First-principles data

We ran HSEsol on GaP in Pa-3 (same cell size and shape as GaAs) and found that its calculated minimum direct band gap is 0.518 eV. As measured, unstrained GaP (F-43m) has a smallest direct gap of 2.78 eV (298 K, at zone centre).
When ordered Si0.5Sn0.5 in P63mc is calculated with r2SCAN, the calculated minimum direct band gap is 0.632 eV.
When AlS in Fmm2 is calculated with HSE06+D3, the calculated minimum direct band gap is 3.378 eV.
We ran HSE06 on BaYCuSe3 in Cmcm and found that its calculated minimum direct band gap is 2.093 eV.